Calculated properties

AlGaSb2 (P-4m2), silicon substituting for antimony, chemically ordered alloy by HSE (remark: not checked against measurements) => most positive stable charge 0.00 e, lowest charge state that is stable -1 e
AlGa3P4 (P-43m), barium substituting for gallium, chemically ordered alloy by r²SCAN with HSE06 band edges (remark: this method missed its lab check) => most positive stable charge 1 e, lowest charge state that is stable -1 e
zinc-blende ZnS (F-43m), tin substituting for zinc by HSE => most positive stable charge 2 e, lowest charge state that is stable 0.00 e
AlGa7As8 (F-43m), vanadium substituting for aluminum, chemically ordered alloy by r²SCAN with HSE06 band edges (remark: a charge may not be stable; this method missed its lab check) => most positive stable charge 0.00 e, lowest charge state that is stable -1 e
Zn3MgSe4 (P-43m), scandium substituting for zinc, chemically ordered alloy by r²SCAN with HSE06 band edges (remark: a further charge may be stable; this method missed its lab check) => most positive stable charge 1 e, lowest charge state that is stable 0.00 e
rhombohedral LaAlO3 (R-3c), Er on Al's site by r²SCAN with HSE06 band edges => most positive stable charge 1 e, lowest charge state that is stable 0.00 e
stibnite (Sb2S3), phosphorus interstitial defect by DD-RSH-CAM (remark: a lower state may be missing; this method missed its lab check) => most positive stable charge 5 e
As2Se3 (C2/m), cadmium substituting for arsenic, Wyckoff position 4i, 6-fold coordinated by Se, average bond length 2.68 Å by DD-RSH-CAM (remark: a further charge may be stable; this method missed its lab check) => most positive stable charge 0.00 e, lowest charge state that is stable -1 e
zinc-blende AlSb, copper substituting for aluminum by r²SCAN+rVV10 with HSE06 band edges (remark: a charge may not be stable; a further charge may be stable; this method missed its lab check) => most positive stable charge 0.00 e
Zn7MgSe8 (F-43m), ruthenium interstitial defect, chemically ordered alloy by r²SCAN with HSE06 band edges (remark: a lower state may be missing) => most positive stable charge 2 e, lowest charge state that is stable 0.00 e
zinc-blende CdS (F-43m), vanadium substituting for cadmium by r²SCAN with HSE06 band edges (remark: a charge may not be stable; this method missed its lab check) => most positive stable charge 2 e
c-BAs, silver interstitial defect by r²SCAN with HSE06 band edges (remark: a lower state may be missing) => most positive stable charge 1 e, lowest charge state that is stable 0.00 e
HfO2 (P42/nmc), Ag on Hf's site by HSE (remark: a further charge may be stable) => most positive stable charge 1 e, lowest charge state that is stable -4 e
cubic perovskite TiSrO3, scandium substituting for strontium by r²SCAN with HSE06 band edges (remark: a further charge may be stable; this method missed its lab check) => most positive stable charge 1 e, lowest charge state that is stable 0.00 e
trigonal Te (P3121), interstitial Au by HSE (remark: a lower state may be missing; a further charge may be stable; this method missed its lab check) => most positive stable charge 1 e, lowest charge state that is stable 0.00 e
galena (PbS) (Fm-3m), B on Pb's site by HSE (remark: this method missed its lab check) => most positive stable charge 1 e, lowest charge state that is stable 0.00 e
yttrium aluminum garnet (Al5Y3O12), rhenium substituting for aluminum, at the 16a Wyckoff position with 6 O nearest neighbours, average distance 1.92 Å by DD-RSH-CAM (remark: the carriers may be the host's own; a charge may not be stable; a further charge may be stable) => most positive stable charge 4 e
ZnMgO2 (Pmc21), nitrogen substituting for oxygen, ordered alloy, 2a site coordinated by 2 Mg and 2 Zn at an average distance of 1.98 Å by r²SCAN with HSE06 band edges (remark: this method missed its lab check) => most positive stable charge 3 e, lowest charge state that is stable -1 e
CuAu-ordered AlGaAs2 (P-4m2), cobalt interstitial defect, chemically ordered alloy by DD-RSH-CAM (remark: a lower state may be missing; a further charge may be stable; this method missed its lab check) => most positive stable charge 2 e, lowest charge state that is stable 0.00 e
alpha-quartz GeO2 (P3121), cerium substituting for germanium by HSE (remark: the carriers may be the host's own; a charge may not be stable; not checked against measurements) => most positive stable charge 2 e
tellurantimony (Sb2Te3), bismuth substituting for tellurium, 6c Wyckoff site, 3 Sb neighbors, mean distance 3.00 Å by HSE (remark: this method missed its lab check) => most positive stable charge 0.00 e, lowest charge state that is stable -1 e
Al2SbAs (P-4m2), tin substituting for aluminum, chemically ordered alloy by r²SCAN+rVV10 with HSE06 band edges (remark: this method missed its lab check) => most positive stable charge 1 e, lowest charge state that is stable 0.00 e
Al2MgO4 spinel (Fd-3m), gadolinium substituting for magnesium by HSE (remark: a lower state may be missing; a further charge may be stable; this method missed its lab check) => most positive stable charge 1 e, lowest charge state that is stable 0.00 e
ScAl7N8 (Cm), Pt on Sc's site, an ordered alloy by HSE (remark: a charge may not be stable; the carriers may be the host's own) => most positive stable charge 3 e